Computed values

Formula & Case & Method & Remark & C_Q (e²qQ/h) of ¹⁷O [MHz] & Asymmetry parameter of the nuclear quadrupole interaction \\
\hline
a-InGaZnO$_{4}$ (low density, 5.53 g/cc) & O atom (bonded to 2 In and 2 Ga; 3.86 Å from the defect) at an O vacancy (charge 0; the missing O was bonded to 2 In, 1 Ga and 1 Zn; nearest metals Ga at 1.4 Å, Zn at 1.6 Å, In at 2.5 Å, In at 2.9 Å and Ga at 3.1 Å) & r2SCAN & such values missed their lab check; a learned potential made the glass & -2.63 & 0.70 \\